At the ωB97X-D3(BJ) level, the gas-phase ligand exchange Sb(N(CH3)2)3 + Zn(C2H5)2 → Sb(N(CH3)2)2(C2H5) + Zn(N(CH3)2)(C2H5) shows a Sb-N distance (reacting bond in the first reactant) of 2.01 Å, a Sb-N Mayer bond order (reacting bond in the first reactant) of 0.89, a Hirshfeld charge on the Sb in the first reactant of 0.45 e, a Zn-C distance (reacting bond in the second reactant) of 1.96 Å, a Zn-C Mayer bond order (reacting bond in the second reactant) of 0.97 and a Hirshfeld charge on the Zn in the second reactant of 0.48 e.